crystal & space group & theory & spin moment of Gd [μB] \\
\hline
Gd$_{5}$Si$_{3}$ & P6$_{3}$/mcm, No. 193 & r2SCAN+rVV10 & 7.32 \\